Task: estimate the r2SCAN+rVV10 result for hexafluoroacetylacetone (enol) adsorbed on clean copper (111) surface (0.88 nm² cell).
Answer: nearest-neighbor distance from the molecule's C to surface Cu 2.02 Å, nearest-neighbor distance from the molecule's O to surface Cu 2.09 Å, maximum relative elongation of the molecule's C–O bonds on adsorption 10 % and net Bader charge of the adsorbed molecule -1.05 e